ωB97X-D3(BJ) run on gas-phase reaction WF6 + Si(OH)(OSiH3)3 → W(OSi(OSiH3)3)F5 + HF, second reactant: a molecular model of a lone silanol; surface modeled: silica finished: bond length r(W–F) (reactant 1, reacting bond) = 1.84 Å, Mayer bond order of the reacting W-F bond in the first reactant = 1.09, first reactant's Hirshfeld charge on tungsten = 0.99 e, r(H-O) for the reacting bond of reactant 2 = 0.96 Å, MBO(H–O) for the reacting bond in the second reactant = 0.93
PBEsol ΔSCF on r²SCAN geometries run on monoclinic ZrO2(010) between TiN(001) electrodes with 5.5 more O per nm², Zr atom (bonded to 8 O at 2.10 to 2.53 Å; 3.2 Å from the defect's centre; 3.0 Å into the monoclinic ZrO2(010) from the electrode's outer plane) at H on O's site (2.0 Å into the monoclinic ZrO2(010) from the electrode's outer plane) in a stack (remark: atoms' shifts narrowly missed their lab check; one small model of the interface; includes a wider rearrangement of the stack; atoms move off their sites; a final state screened by an electron from the metal, up to 1 eV under the poorly screened one; the oxide's binding energies are probably too high) finished: Zr 3d binding energy relative to gas-phase ZrF4 (solid referenced to the Fermi level, gas to the vacuum level) = -8.79 eV